First-principles data

Crystal; Space group; System; Functional; Remark; Substitution energy E_sub [eV]
tetragonal Ga1 Ni2 Sc3; #123; Mn incorporated on the Ni sublattice, 1 in 8; r2SCAN+rVV10; -; 1.38
A15 V3Au; Pm-3n; Mg substituting for Au, 1 in 8; r2SCAN+SOC; -; 1.69
o-HfO2; #29; F incorporated on the O sublattice (4-fold site), 1 in 16; SevenNet-0 (machine-learned potential); -; 1.36
monoclinic Ir1 Sb5 Zr10; #5; Ta incorporated on the Zr sublattice (site 4 of 6), 1 in 20; PET-MAD-S 1.6 (machine-learned potential); -; 1.30
monoclinic Ge2 S3 Se1; #8; I incorporated on the Se sublattice, 1 in 6; rVV10; -; 0.31
rhombohedral Ge4 Ni1 Pt3 Ti4; #160; Pd incorporated on the Ni sublattice, 1 in 4; DFT (r2SCAN); -; 0.01
L10 VIr; -; Nb incorporated on the Ir sublattice, 1 in 16; PET-OMat-S (machine-learned potential); -; 1.21
Tl2Pb2Se3; P-1; Bi substituting for Pb, 1 in 8; PET-OMat-S (machine-learned potential); -; 0.57
tetragonal AgInSe2; -; Tl incorporated on the In sublattice, 1 in 8; DFT (r2SCAN); -; 1.16
monoclinic Au1 Pt3; #12; Cd incorporated on the Au sublattice, 1 in 9; PET-OMat-S (machine-learned potential); -; -0.79
1T-SiTe2; #164; Ir incorporated on the Si sublattice, 1 in 9; hybrid DFT (HSE06); doubtful: it includes the strain energy of another functional's geometry; -2.25
monoclinic Pt1 S5 Se3 Sn3; #6; Te incorporated on the S sublattice (site 1 of 5), 1 in 10; DFT (LDA); doubtful: it includes the strain energy of another functional's geometry; 1.04
hexagonal La1 Pd6 Si4; #187; Ga incorporated on the Si sublattice (9-fold site), 1 in 12; BEEF-vdW; doubtful: it includes the strain energy of another functional's geometry; -0.10
B2 TiRu; -; Si incorporated on the Ti sublattice, 1 in 16; MACE-MPA-0 (machine-learned potential); -; -0.29
trigonal Sn5 Te7; #164; P incorporated on the Te sublattice (site 1 of 4), 1 in 21; rVV10; -; 0.98
triclinic As1 Ca2 Rh2; #2; Bi incorporated on the As sublattice, 1 in 6; OFR2; doubtful: it includes the strain energy of another functional's geometry; 1.08
orthorhombic In1 N8 Sc3 Y4; #44; Hf incorporated on the Y sublattice (site 4 of 4), 1 in 8; DFT (r2SCAN); doubtful; -0.45
rhombohedral Hf3 N7 Zr4; #146; C incorporated on the N sublattice (site 2 of 3), 1 in 14; OFR2; doubtful: it includes the strain energy of another functional's geometry; 1.49
monoclinic Ge1 La2 Ni1 O6; #12; Si incorporated on the Ge sublattice, 1 in 4; DFT (r2SCAN); not the ground state; -3.06
monoclinic C1 La1 Zn1; #12; Ga incorporated on the Zn sublattice, 1 in 8; DFT (PBEsol); -; -0.65
MgO2; Pa-3; Be substituting for Mg, 1 in 16; optB88-vdW; doubtful: it includes the strain energy of another functional's geometry; 1.64
monoclinic O7 P2 V1; #4; Cr incorporated on the vanadium sublattice, 1 in 4; AM05; doubtful: it includes the strain energy of another functional's geometry; 1.31
cubic Mn4 Rh1 Ta1; #216; Ti incorporated on the Mn sublattice, 1 in 16; hybrid DFT (HSE06); doubtful: the cells may differ in a second way, such as a distortion that only some of them made, so their differences needn't come from the stated change; -2.78
monoclinic Cs1 K3 Mg2 Pb2; #6; Sc incorporated on the Mg sublattice, 1 in 8; SOGGA; doubtful: it includes the strain energy of another functional's geometry; 1.11
In4Ga4As3Sb5; Pmm2; S substituting for As (site 3 of 3), 1 in 6; SevenNet-0 (machine-learned potential); -; -0.35
orthorhombic Ba2 Ga4 Pd3 Pt1; #21; Cd incorporated on the Pd sublattice (5-fold site), 1 in 9; optB88-vdW; doubtful: it includes the strain energy of another functional's geometry; 0.90
Rb5Co2O4; P-1; Ni substituting for Co (3-fold site), 1 in 8; DFT (PBEsol); -; 0.15
LiNbO3-type MgTiO3; #161; Sb incorporated on the Ti sublattice, 1 in 8; DFT (PBEsol); -; 6.02
tetragonal BaTiO3; P4mm; Sc substituting for Ba, 1 in 8; PET-OMAD-S (machine-learned potential); -; 0.39
orthorhombic Hg1 Te2 Zn1; #31; Se incorporated on the Te sublattice (next to 3 Hg and 1 Zn), 1 in 16; r2SCAN+rVV10; -; -0.25
hexagonal Pt1 Sr1 Zn1; #194; Mg incorporated on the Zn sublattice, 1 in 8; vdW-DF2; doubtful: it includes the strain energy of another functional's geometry; 0.01
monoclinic Ga2 In1 P3; #6; Se incorporated on the P sublattice (site 6 of 6), 1 in 12; DFT (LDA); doubtful: it includes the strain energy of another functional's geometry; 0.32